Computed values

Q: What does r2SCAN give for Th diffusion along the Σ9 (114)[1-10] symmetric tilt grain boundary in fcc Ir (remark: this method missed its lab check)?
A: The energy of substitutional Th relative to the lowest-energy Th configuration there is 0.03 eV and the ΔE(Th_Ir–V_Ir) vs. the lowest-energy Th configuration there is 0.00 eV.